First-principles data

crystal, symmetry, case, theory, remark, result
orthorhombic scandium orthotantalate, Pmn21, "P_O defect (site 2 of 4), site fraction 1/16", rev-vdW-DF2, -, total spin moment per cell 1 Bohr magnetons; max. atomic spin moment ms 0.336 Bohr magnetons
In2Ga2Al3As7, Cm, "neutral As vacancy (site 2 of 7), 56-atom cell", PBEsol, "doubtful: the moment doesn't fit the electron count, so bands are partly filled on this k-mesh", total spin moment per cell 0.776 Bohr magnetons; max. atomic spin moment ms 0.071 Bohr magnetons
SrCaMo2O8, I-4m2, "neutral Mo vacancy (site 2 of 2), 36-atom cell", PBEsol, -, total spin moment per cell 6 Bohr magnetons; max. atomic spin moment ms 1.365 Bohr magnetons
PbTi2SnO6, Amm2, "neutral H interstitial, 30-atom cell", AM05, doubtful, total spin moment per cell 0.028 Bohr magnetons; max. atomic spin moment ms 0.007 Bohr magnetons
stannite AZTS, -, "Br_S defect, site fraction 1/16", HSE06, doubtful, total spin moment per cell 0.500 Bohr magnetons; max. atomic spin moment ms 0.108 Bohr magnetons
α-CuP2O4H4, -, "V_O⁰ defect (site 2 of 2), 44-atom supercell", LDA, -, total spin moment per cell 0.000 Bohr magnetons; max. atomic spin moment ms 0.000 Bohr magnetons
cubic NbCo4Cu, F-43m, "Zn_Co defect, site fraction 1/16", optB88-vdW, doubtful, total spin moment per cell 9.125 Bohr magnetons
ilmenite-type MgGeO3, R-3, "P substituting for Mg, 1 in 8", r²SCAN, -, total spin moment per cell 0.999 Bohr magnetons; max. atomic spin moment ms 0.368 Bohr magnetons